Calculated properties

| compound | symmetry | case | theory | remark | relative resistivity change in a transverse magnetic field (orbital effect, averaged over three axes, B times mean free path of 100 T nm) [%] | relative resistivity change in a transverse magnetic field (orbital effect, averaged over three axes, B times mean free path of 1000 T nm) [%] | orbital Δρ/ρ (B ∥ I, three-axis average, Bℓ = 100 T nm) [%] | orbital Δρ/ρ (B ∥ I, three-axis average, Bℓ = 1000 T nm) [%] |
|---|---|---|---|---|---|---|---|---|
| BaAl2 | No. 227 | r2SCAN-relaxed structure | PBEsol + Boltzmann transport with a constant mean free path | not checked against measurements | 1.4 | 44 | 0.57 | 9.2 |
| Ni3Sn | No. 59 | relaxed using the r2SCAN functional, a the shortest axis and b the longest | HSE06 + Boltzmann transport with a constant mean free path | not checked against measurements | 1.3 | 31 | 0.99 | 20 |
| hexagonal tantalum disilicide | - | r2SCAN-relaxed structure | PBEsol + Boltzmann transport with a constant mean free path | not checked against measurements | 0.66 | 26 | 0.47 | 19 |
| β-zirconium monosilicide | No. 63 | at the r2SCAN equilibrium geometry, lattice constants ordered c < a < b | LAK + Boltzmann transport with a constant mean free path | not checked against measurements | 2.2 | 61 | 1.5 | 26 |
| BaPt2Cd4 | P42/mnm | r2SCAN structure | LAK + Boltzmann transport with a constant mean free path | not checked against measurements | 3.9 | 73 | 1.3 | 24 |
| Heusler ScPd2In | - | r2SCAN-relaxed structure | r²SCAN + Boltzmann transport with a constant mean free path | not checked against measurements; the lattice has imaginary phonons at 295 K in one or more functionals | 0.93 | 28 | 0.32 | 8.7 |
| CaZnPb | P63/mmc | r2SCAN structure | r²SCAN + Boltzmann transport with a constant mean free path | not checked against measurements | 3.1 | 130 | 0.57 | 9.2 |
| η2-CuAl | - | r2SCAN-relaxed structure, b < c < a | LAK + Boltzmann transport with a constant mean free path | not checked against measurements | 1.7 | 33 | 0.86 | 17 |
| MnP-type platinum monogermanide | No. 62 | r2SCAN cell and atomic positions, with c > a > b | PBEsol + Boltzmann transport with a constant mean free path | not checked against measurements | 1.2 | 37 | 0.49 | 9.9 |
| ordered Mg0.75Hg0.25 | No. 155 | r2SCAN-relaxed structure | r²SCAN + Boltzmann transport with a constant mean free path | not checked against measurements | 9.2 | 150 | 4.9 | 59 |
| TaPd | No. 129 | r2SCAN-relaxed structure | r²SCAN + Boltzmann transport with a constant mean free path | not checked against measurements | 0.66 | 26 | 0.23 | 10 |
| BaPd2Sb2 | No. 129 | r2SCAN-relaxed structure | r²SCAN with spin–orbit coupling + Boltzmann transport with a constant mean free path | not checked against measurements | 3.4 | 64 | 1.5 | 17 |
| YCI | No. 12 | r2SCAN cell and atomic positions, with c > a > b | r²SCAN + Boltzmann transport with a constant mean free path | not checked against measurements; without dispersion, so weakly bound layers or chains may lie too far apart | 1.8 | 57 | 1.2 | 25 |
| fluorite-type LuH2 | Fm-3m | r2SCAN structure | LAK + Boltzmann transport with a constant mean free path | not checked against measurements | 0.055 | 4.8 | 0.058 | 4.8 |
| ZrW2 | No. 227 | r2SCAN-relaxed structure | LAK + Boltzmann transport with a constant mean free path | not checked against measurements | 0.77 | 25 | 0.13 | 4.9 |
| Mg2Ir5B2As | No. 127 | r2SCAN-relaxed structure | HSE06 + Boltzmann transport with a constant mean free path | not checked against measurements | 4.2 | 76 | 3.2 | 45 |
| antiperovskite Sc3InC | No. 221 | r2SCAN-relaxed structure | HSE06 + Boltzmann transport with a constant mean free path | not checked against measurements; its Fermi surface is small, so slight doping could change this greatly | 5.0 | 210 | 1.2 | 10 |
| CaPd2Si2 | No. 139 | r2SCAN-relaxed structure | r²SCAN with spin–orbit coupling + Boltzmann transport with a constant mean free path | not checked against measurements | 1.1 | 33 | 0.61 | 18 |
| Heusler ScCu2Ga | Fm-3m | r2SCAN structure | r²SCAN with spin–orbit coupling + Boltzmann transport with a constant mean free path | not checked against measurements | 0.75 | 40 | 0.25 | 5.1 |
| LaNi2Sn2 | No. 139 | r2SCAN-relaxed structure | r²SCAN + Boltzmann transport with a constant mean free path | not checked against measurements | 0.99 | 21 | 0.37 | 8.3 |
| BaNi2Si2 | No. 63 | r2SCAN cell and atomic positions, with c > a > b | LAK + Boltzmann transport with a constant mean free path | not checked against measurements | 1.1 | 18 | 0.53 | 6.6 |
| Cr3Si-type Mo3Pt | - | r2SCAN-relaxed structure | r²SCAN + Boltzmann transport with a constant mean free path | not checked against measurements; the lattice has imaginary phonons at 295 K in one or more functionals | 4.3 | 73 | 1.6 | 20 |
| KSn2 | No. 194 | r2SCAN-relaxed structure | r²SCAN with spin–orbit coupling + Boltzmann transport with a constant mean free path | not checked against measurements | 3.1 | 60 | 0.92 | 13 |
| KRh2As2 | No. 139 | r2SCAN-relaxed structure | r²SCAN + Boltzmann transport with a constant mean free path | not checked against measurements | 1.6 | 45 | 0.26 | 8.7 |